compound, space group, theory, atomic volume [Å3/atom]
triclinic CaFeV(P2O7)2, P1, r2SCAN+U, 13
triclinic AgIBr, P-1, r2SCAN+rVV10, 30
Mg6Ir2Zn, P42/mnm, r2SCAN meta-GGA, 17
monoclinic LiRaBS3, P21/c, r2SCAN meta-GGA, 23